Computed values

Formula  Space group  Case  Functional  Remark  Result
monoclinic BiSbTe3  P2/m  Cr-on-Bi substitution, alloy with ordered site occupancies  r2SCAN+rVV10  this charge state isn't settled  shortest Cr–Te bond length, q = 0 2.80 Å; Δr(Cr) from the lattice site, q = 0 0.30 Å; shortest Cr–Te bond length, q = -1 2.83 Å; Δr(Cr) from the lattice site, q = -1 0.21 Å
Cr-for-Mo substitution in a freestanding 2H-phase MoTe2 monolayer  -  -  HSE06  such sites, shapes and spins missed their lab check  nearest-neighbor Cr–Te distance in charge state +1 2.68 Å; Q_B(Cr) at q = +1 0.83 e; nearest-neighbor Cr–Te distance in charge state 0 2.69 Å; Q_B(Cr) at q = 0 0.85 e; nearest-neighbor Cr–Te distance in charge state -1 2.65 Å; Q_B(Cr) at q = -1 0.86 e